Calculated properties

hexagonal YSi2 (P6/mmm, hexagonal), Nb at infinite dilution by r2SCAN (remark: it replaces Si) => solution energy E_sol at solute saturation 2.22 eV, misfit volume ΔV 11.7 Å³ per solute atom, maximum binding energy between the solute and a neighbouring vacancy -0.01 eV
tetragonal In2Cu2Pd2TiHf(100) slab (P-4m2, tetragonal), top layer TiPdCuIn, then HfPdCuIn and, on the other side, top layer HfPdCuIn, then TiPdCuIn by r2SCAN => average surface formation energy 1.59 J m⁻², average isotropic surface stress (positive = tensile) 2.3 N/m
rhombohedral Bi2Te3(01-111) slab, top layer Te (out of BiTe), then Bi (out of BiTe) and Te, from the bulk band edges by HSE06 => IP 5.12 eV; vs experiment: Bi2Te3 (R-3m): ionisation energy = 5.3 eV (photoemission threshold)
full-Heusler SnNi2Lu(111) slab, top layer half a layer of Lu, then Ni by r2SCAN => mean of the two principal surface stresses (tension positive) 4.7 N/m
m-ZrO2, O_i, Δμ at the growth limit of lowest defect ΔHf by r2SCAN with HSE06 band edges => midgap formation energy 2.08 eV
Co1−xRhx (x = 0.746) (Fm-3m, cubic), random-alloy phase by r2SCAN => ⟨dNN(Co–Co)⟩ 2.60 Å, average Co–Rh nearest-neighbor distance 2.64 Å, ⟨dNN(Rh–Rh)⟩ 2.67 Å
CaMg2Au (Cmcm), dilute Zn solute by r2SCAN (remark: it replaces Au; with a chemical potential of -1.71 eV for the replaced atom) => solution energy referenced to the solute's elemental chemical potential -0.32 eV
monoclinic InSiTe3 (C2/m, monoclinic), O_Te, Wyckoff 8j, x = 0.24, y = 0.17, z = 0.74 by r2SCAN+rVV10 with HSE06 band edges => transition level ε(0/2+) measured from the VBM 0.48 eV, transition level ε(0/2+) measured down from the CBM 0.62 eV
cubic IrFe3(110) slab (Fm-3m, cubic), top layer IrFe3, then IrFe3 by r2SCAN => electron work function 4.90 eV
wurtzite AlN (P63mc), C on N's site next to a vacancy of Al by HSE06 (remark: C_N–v_Al can rearrange into a lower defect) => transition level ε(3−/2−) measured from the VBM 3.17 eV, transition level ε(3−/2−) measured down from the CBM 2.43 eV
hexagonal Be5Zr(0001) slab (P6/mmm, hexagonal), top layer ZrBe2, then 3 Be and, on the other side, top layer 3 Be, then ZrBe2 by r2SCAN => average surface formation energy 2.62 J m⁻², average isotropic surface stress (positive = tensile) 0.9 N/m
TaN (P-62m), dilute Zn solute by r2SCAN (remark: it replaces Ta) => solution energy E_sol at solute saturation 1.70 eV, misfit volume ΔV -0.9 Å³ per solute atom
HfZrO4 (Pc), Al on Zr's site next to Ga on Hf's site, an ordered alloy by r2SCAN (remark: the host may rearrange around Al_Zr–Ga_Hf(+1); the host may rearrange around Al_Zr–Ga_Hf(0)) => transition level ε(0/+) measured from the VBM 0.16 eV
orthorhombic Ba(SCN)Cl·H2O (Pnma, orthorhombic) by r2SCAN+rVV10 => exfoliation energy per unit area 34.6 meV/Å², per-atom exfoliation energy 60 meV atom⁻¹, E_exf (unrelaxed layer) 42.5 meV/Å², monolayer ionization energy 6.32 eV
orthorhombic Mg2OSe (Pmmn, orthorhombic), Co_Mg, Wyckoff 2a (0.25, 0.25, 0.17), at the chemical potential limit that most favors the defect by r2SCAN with HSE06 band edges => midgap formation energy 0.61 eV
Sr2GaSbO6 (I4/m), (001) surface, ending in GaSbO4 over Sr2O2, from the bulk band edges by HSE06 => EA 3.74 eV
Ge8Se7S (P-1), F on S's site by r2SCAN+rVV10 with HSE06 band edges => transition level ε(−/+) measured from the VBM 0.93 eV, transition level ε(−/+) measured down from the CBM 0.48 eV
monoclinic NbGa4O8(20-1) slab (C2/m, monoclinic), top layer O, then Ga by r2SCAN => Δz of surface O (positive away from the slab center) -0.01 Å
3R-NbSe2(0001) slab, top layer Se, then Nb by r2SCAN+rVV10 => average surface formation energy 0.18 J m⁻², cleavage energy per unit area 23.0 meV/Å², average isotropic surface stress (positive = tensile) 0.0 N/m
zincblende GaSb (F-43m, cubic), diffusion of interstitial nitrogen, net charge 0, unpaired electrons: 1 by r2SCAN (remark: The search reached its limit of time before it had tried every likely hop, so a lower path is likelier than usual; The final single points moved r2SCAN's barrier by +0.23 eV, so it depends on the k-points, or on which electronic state a run finds) => Em (3D) 0.68 eV
rhombohedral Ga2MgSe2S2 (R-3m, rhombohedral), V_Se by r2SCAN+rVV10 with HSE06 band edges (remark: further charges may be stable) => emission FWHM at room temperature for electron capture in charge state +2 0.49 eV
hexagonal Nb4BaO11(10-12) slab (P6322, hexagonal), top layer O, then O and 2 Nb by r2SCAN => E_surf 0.89 J m⁻²
cubic Cu7Mn(110) slab (Fm-3m, cubic), top layer half a layer of Cu, then MnCu3 by r2SCAN => Δz of surface Cu (positive away from the slab center) -0.21 Å
orthorhombic SrBaSi(001) slab (Pnma, orthorhombic), top layer Ba, then Si, from the bulk band edges by r2SCAN => EA 1.78 eV
monoclinic Mo4Y2O15 (P21/c, monoclinic), C_O, at (0.26, 0.64, 0.38) on a 4e lattice site by r2SCAN with HSE06 band edges (remark: further charges may be stable) => transition level ε(−/0) measured from the VBM 3.92 eV, transition level ε(−/0) measured down from the CBM 0.88 eV, transition level ε(2−/−) measured from the VBM 4.02 eV, transition level ε(2−/−) measured down from the CBM 0.78 eV
Nb3Ir (Pm-3n), (111) surface, ending in half a plane of Ir over 3 Nb by r2SCAN => electron work function 3.81 eV
orthorhombic Li3BS3 (Pnma, orthorhombic), F_S, 4c site at fractional coordinates (0.3, 0.25, 0.16), growth optimized for forming this defect by r2SCAN with HSE06 band edges => ΔEf(q = +1) with the Fermi energy at the VBM -0.39 eV, ΔEf(q = 0) with the Fermi energy at the VBM 2.32 eV, ΔEf(q = -1) with the Fermi energy at the VBM 5.92 eV
orthorhombic Al3CoV12(001) slab (Pmmm, orthorhombic), top layer half a layer of V, then V2Al and, on the other side, top layer half a layer of V, then V2Al and V by r2SCAN => average surface formation energy 2.39 J m⁻², average isotropic surface stress (positive = tensile) 1.2 N/m
cubic HgBa(100) slab (Pm-3m, cubic), top layer half a layer of Hg, then Ba by r2SCAN => E_surf 0.61 J m⁻²
orthorhombic Fe2Dy3Si3(001) slab (Cmcm, orthorhombic), top layer DySi, then Dy and, on the other side, top layer Dy, then Fe by r2SCAN => average surface formation energy 1.36 J m⁻², average isotropic surface stress (positive = tensile) 1.0 N/m
YAB (YAl3(BO3)4) (R32), N on O's site, site 9e at 0.41 0 0.5, in the growth that favours it most by r2SCAN with HSE06 band edges (remark: further charges may be stable) => ΔEf(q = 0) with the Fermi energy at the VBM 2.87 eV, ΔEf(q = -1) with the Fermi energy at the VBM 5.72 eV
hafnon (HfSiO4), (B_Si + V_O) complex by PBE0 (remark: B_Si–v_O(-4) has rearranged away from the named sites; some electrons of B_Si–v_O(-4) may be the host's own; B_Si–v_O(-4) may not be converged) => transition level ε(4−/−) measured from the VBM 7.11 eV